First-principles data

Compound & Symmetry & System & Theory & Distance from the Ni atom to its nearest neighbour, S (charge 0) [Å] & Displacement of the Ni atom from the lattice site (charge 0) [Å] & Distance from the Ni atom to its nearest neighbour, S (charge -1) [Å] & Displacement of the Ni atom from the lattice site (charge -1) [Å] \\
\hline
zinc-blende ZnS & F-43m & Ni on Zn's site & HSE06 & 2.30 & 0.11 & 2.29 & 0.05 \\